CsCu3S3 (Pm-3n); Boltzmann equation in r2SCAN (remark: without scattering by electrons; metallic, and in good metals electrons carry most of the heat; the lattice part leaves out scattering by electrons, so may be too high); lattice thermal conductivity anisotropy ratio κ_max/κ_min at 300 K (BTE, r2SCAN): 1.00; r2SCAN phonon thermal conductivity κph in the direction of poorest heat conduction at 300 K: 3.55 W m⁻¹ K⁻¹; mean κ_lat at T = 300 K obtained by solving the phonon Boltzmann equation with r2SCAN force constants: 3.55 W m⁻¹ K⁻¹
MgCr2Se4 (Fd-3m); Boltzmann equation in r2SCAN (remark: without scattering by spins); lattice thermal conductivity anisotropy ratio κ_max/κ_min at 300 K (BTE, r2SCAN): 1.00; r2SCAN BTE phonon thermal conductivity κph in the direction of poorest heat conduction at 300 K: 13.01 W m⁻¹ K⁻¹; average κL (r2SCAN, 300 K): 13.01 W m⁻¹ K⁻¹
ordered Sc3.5In1.5N (Cmmm); Boltzmann equation in r2SCAN (remark: without scattering by electrons; metallic, and in good metals electrons carry most of the heat; the lattice part leaves out scattering by electrons, so may be too high); lattice thermal conductivity anisotropy ratio κ_max/κ_min at 300 K (BTE, r2SCAN): 2.01; r2SCAN BTE phonon thermal conductivity κph in the direction of poorest heat conduction at 300 K: 4.28 W m⁻¹ K⁻¹; mean κ_lat at T = 300 K obtained by solving the phonon Boltzmann equation with r2SCAN force constants: 7.13 W m⁻¹ K⁻¹; average lattice thermal conductivity at 300 K for a grain size of 20 nm (r2SCAN): 2.72 W m⁻¹ K⁻¹
ZnInAsTe (R3m); Boltzmann equation in r2SCAN; lattice thermal conductivity anisotropy ratio κ_max/κ_min at 300 K (BTE, r2SCAN): 1.24; r2SCAN BTE phonon thermal conductivity κph in the direction of poorest heat conduction at 300 K: 10.14 W m⁻¹ K⁻¹; mean fractional phonon linewidth ⟨Γ/ω⟩ at T = 300 K from r²SCAN: 1.5 %; mean κ_lat at T = 300 K obtained by solving the phonon Boltzmann equation with r2SCAN force constants: 11.77 W m⁻¹ K⁻¹
defect chalcopyrite ZnGa2Te4; Boltzmann equation in r2SCAN+rVV10; lattice thermal conductivity anisotropy ratio κ_max/κ_min at 300 K (BTE, r2SCAN): 1.11; r2SCAN BTE phonon thermal conductivity κph in the direction of poorest heat conduction at 300 K: 5.39 W m⁻¹ K⁻¹; mean fractional phonon linewidth ⟨Γ/ω⟩ at T = 300 K from vdW-corrected r²SCAN: 0.8 %; mean κ_lat at T = 300 K obtained by solving the phonon Boltzmann equation with r2SCAN force constants: 5.58 W m⁻¹ K⁻¹
Cu2HgGeTe3S (Cm); Boltzmann equation in r2SCAN+rVV10 (remark: without scattering by electrons); lattice thermal conductivity anisotropy ratio κ_max/κ_min at 300 K (BTE, r2SCAN): 1.23; r2SCAN BTE phonon thermal conductivity κph in the direction of poorest heat conduction at 300 K: 1.56 W m⁻¹ K⁻¹; mean κ_lat at T = 300 K obtained by solving the phonon Boltzmann equation with r2SCAN force constants: 1.79 W m⁻¹ K⁻¹
Y5AuSe4 (I4/m); Boltzmann equation in r2SCAN+rVV10 (remark: without scattering by electrons; metallic, and in good metals electrons carry most of the heat; the lattice part leaves out scattering by electrons, so may be too high); lattice thermal conductivity anisotropy ratio κ_max/κ_min at 300 K (BTE, r2SCAN): 1.48; r2SCAN BTE phonon thermal conductivity κph in the direction of poorest heat conduction at 300 K: 12.65 W m⁻¹ K⁻¹; mean κ_lat at T = 300 K obtained by solving the phonon Boltzmann equation with r2SCAN force constants: 14.67 W m⁻¹ K⁻¹
MgP4 (P2_1/c); Boltzmann equation in r2SCAN+rVV10; lattice thermal conductivity anisotropy ratio κ_max/κ_min at 300 K (BTE, r2SCAN): 1.54; r2SCAN BTE phonon thermal conductivity κph in the direction of poorest heat conduction at 300 K: 6.61 W m⁻¹ K⁻¹; mean fractional phonon linewidth ⟨Γ/ω⟩ at T = 300 K from vdW-corrected r²SCAN: 1.0 %; mean κ_lat at T = 300 K obtained by solving the phonon Boltzmann equation with r2SCAN force constants: 8.47 W m⁻¹ K⁻¹
Gd6WO12 (R-3); Boltzmann equation in r2SCAN (remark: without scattering by spins); lattice thermal conductivity anisotropy ratio κ_max/κ_min at 300 K (BTE, r2SCAN): 1.31; r2SCAN phonon thermal conductivity κph in the direction of poorest heat conduction at 300 K: 3.64 W m⁻¹ K⁻¹; mean κ_lat at T = 300 K obtained by solving the phonon Boltzmann equation with r2SCAN force constants: 4.02 W m⁻¹ K⁻¹
BaMn2As2 (P-3m1); Boltzmann equation in r2SCAN (remark: without scattering by spins); lattice thermal conductivity anisotropy ratio κ_max/κ_min at 300 K (BTE, r2SCAN): 1.09; r2SCAN BTE phonon thermal conductivity κph in the direction of poorest heat conduction at 300 K: 6.50 W m⁻¹ K⁻¹; average κL (r2SCAN, 300 K): 6.9 W m⁻¹ K⁻¹
Mn2SnS4 (Pnma); Boltzmann equation in r2SCAN (remark: without scattering by spins); lattice thermal conductivity anisotropy ratio κ_max/κ_min at 300 K (BTE, r2SCAN): 1.66; r2SCAN BTE phonon thermal conductivity κph in the direction of poorest heat conduction at 300 K: 0.88 W m⁻¹ K⁻¹; mean κ_lat at T = 300 K obtained by solving the phonon Boltzmann equation with r2SCAN force constants: 1.25 W m⁻¹ K⁻¹; average lattice thermal conductivity at 300 K for a grain size of 50 nm (r2SCAN): 0.9 W m⁻¹ K⁻¹
kesterite Cu2ZnGeS4 (I-4); Boltzmann equation in r2SCAN; lattice thermal conductivity anisotropy ratio κ_max/κ_min at 300 K (BTE, r2SCAN): 1.02; r2SCAN BTE phonon thermal conductivity κph in the direction of poorest heat conduction at 300 K: 8.15 W m⁻¹ K⁻¹; mean fractional phonon linewidth ⟨Γ/ω⟩ at T = 300 K from r²SCAN: 2.9 %; mean κ_lat at T = 300 K obtained by solving the phonon Boltzmann equation with r2SCAN force constants: 8.24 W m⁻¹ K⁻¹
Mg3SeS2 (Cc); Boltzmann equation in r2SCAN; lattice thermal conductivity anisotropy ratio κ_max/κ_min at 300 K (BTE, r2SCAN): 1.22; r2SCAN BTE phonon thermal conductivity κph in the direction of poorest heat conduction at 300 K: 12.07 W m⁻¹ K⁻¹; mean fractional phonon linewidth ⟨Γ/ω⟩ at T = 300 K from r²SCAN: 0.7 %; mean κ_lat at T = 300 K obtained by solving the phonon Boltzmann equation with r2SCAN force constants: 13.41 W m⁻¹ K⁻¹
Er2InH2 (I4/mmm); Boltzmann equation in r2SCAN (remark: without scattering by electrons; metallic, and in good metals electrons carry most of the heat; the lattice part leaves out scattering by electrons, so may be too high); lattice thermal conductivity anisotropy ratio κ_max/κ_min at 300 K (BTE, r2SCAN): 1.03; r2SCAN BTE phonon thermal conductivity κph in the direction of poorest heat conduction at 300 K: 9.77 W m⁻¹ K⁻¹; average κL (r2SCAN, 300 K): 9.87 W m⁻¹ K⁻¹
CdZn2Te3 (Cc); Boltzmann equation in r2SCAN+rVV10; lattice thermal conductivity anisotropy ratio κ_max/κ_min at 300 K (BTE, r2SCAN): 1.14; r2SCAN BTE phonon thermal conductivity κph in the direction of poorest heat conduction at 300 K: 5.47 W m⁻¹ K⁻¹; mean fractional phonon linewidth ⟨Γ/ω⟩ at T = 300 K from vdW-corrected r²SCAN: 1.3 %; mean κ_lat at T = 300 K obtained by solving the phonon Boltzmann equation with r2SCAN force constants: 5.88 W m⁻¹ K⁻¹
Cd3Se2S (Cc); Boltzmann equation in r2SCAN+rVV10; lattice thermal conductivity anisotropy ratio κ_max/κ_min at 300 K (BTE, r2SCAN): 1.20; r2SCAN BTE phonon thermal conductivity κph in the direction of poorest heat conduction at 300 K: 4.40 W m⁻¹ K⁻¹; average phonon broadening relative to mode frequency at 300 K from the BTE with the r2SCAN functional: 2.29 %; mean κ_lat at T = 300 K obtained by solving the phonon Boltzmann equation with r2SCAN force constants: 4.91 W m⁻¹ K⁻¹
ZrAsS (Immm); Boltzmann equation in r2SCAN+rVV10 (remark: without scattering by electrons; metallic, and in good metals electrons carry most of the heat; the lattice part leaves out scattering by electrons, so may be too high); lattice thermal conductivity anisotropy ratio κ_max/κ_min at 300 K (BTE, r2SCAN): 1.79; r2SCAN BTE phonon thermal conductivity κph in the direction of poorest heat conduction at 300 K: 12.23 W m⁻¹ K⁻¹; direction-averaged lattice thermal conductivity κL at 300 K from dispersion-corrected r2SCAN: 17.3 W m⁻¹ K⁻¹
HfVO4 (C2/m); Boltzmann equation in r2SCAN (remark: without scattering by spins); lattice thermal conductivity anisotropy ratio κ_max/κ_min at 300 K (BTE, r2SCAN): 1.74; r2SCAN BTE phonon thermal conductivity κph in the direction of poorest heat conduction at 300 K: 4.88 W m⁻¹ K⁻¹; average κL (r2SCAN, 300 K): 6.64 W m⁻¹ K⁻¹
Mg3MnTe4 (P-4m2); Boltzmann equation in r2SCAN (remark: without scattering by spins); lattice thermal conductivity anisotropy ratio κ_max/κ_min at 300 K (BTE, r2SCAN): 1.02; r2SCAN BTE phonon thermal conductivity κph in the direction of poorest heat conduction at 300 K: 12.02 W m⁻¹ K⁻¹; average κL (r2SCAN, 300 K): 12.2 W m⁻¹ K⁻¹
orthorhombic perovskite GdGaO3; Boltzmann equation in r2SCAN (remark: without scattering by spins); lattice thermal conductivity anisotropy ratio κ_max/κ_min at 300 K (BTE, r2SCAN): 1.21; r2SCAN BTE phonon thermal conductivity κph in the direction of poorest heat conduction at 300 K: 6.00 W m⁻¹ K⁻¹; average κL (r2SCAN, 300 K): 6.83 W m⁻¹ K⁻¹
Y2MnFeO6 (P21/c); Boltzmann equation in r2SCAN (remark: without scattering by electrons or spins); lattice thermal conductivity anisotropy ratio κ_max/κ_min at 300 K (BTE, r2SCAN): 1.30; r2SCAN BTE phonon thermal conductivity κph in the direction of poorest heat conduction at 300 K: 3.62 W m⁻¹ K⁻¹; mean κ_lat at T = 300 K obtained by solving the phonon Boltzmann equation with r2SCAN force constants: 4.08 W m⁻¹ K⁻¹
AgCd2AlTe4 (I-42m); Boltzmann equation in r2SCAN+rVV10; lattice thermal conductivity anisotropy ratio κ_max/κ_min at 300 K (BTE, r2SCAN): 1.00; r2SCAN BTE phonon thermal conductivity κph in the direction of poorest heat conduction at 300 K: 2.11 W m⁻¹ K⁻¹; mean fractional phonon linewidth ⟨Γ/ω⟩ at T = 300 K from vdW-corrected r²SCAN: 2.7 %; mean κ_lat at T = 300 K obtained by solving the phonon Boltzmann equation with r2SCAN force constants: 2.11 W m⁻¹ K⁻¹
Cd2ZnO3 (Imm2); Boltzmann equation in r2SCAN; lattice thermal conductivity anisotropy ratio κ_max/κ_min at 300 K (BTE, r2SCAN): 1.36; r2SCAN BTE phonon thermal conductivity κph in the direction of poorest heat conduction at 300 K: 9.03 W m⁻¹ K⁻¹; mean fractional phonon linewidth ⟨Γ/ω⟩ at T = 300 K from r²SCAN: 1.3 %; mean κ_lat at T = 300 K obtained by solving the phonon Boltzmann equation with r2SCAN force constants: 10.42 W m⁻¹ K⁻¹
stannite CuZn2InS4 (I-42m); Boltzmann equation in r2SCAN+rVV10; lattice thermal conductivity anisotropy ratio κ_max/κ_min at 300 K (BTE, r2SCAN): 1.03; r2SCAN BTE phonon thermal conductivity κph in the direction of poorest heat conduction at 300 K: 13.98 W m⁻¹ K⁻¹; mean fractional phonon linewidth ⟨Γ/ω⟩ at T = 300 K from vdW-corrected r²SCAN: 1.3 %; mean κ_lat at T = 300 K obtained by solving the phonon Boltzmann equation with r2SCAN force constants: 14.24 W m⁻¹ K⁻¹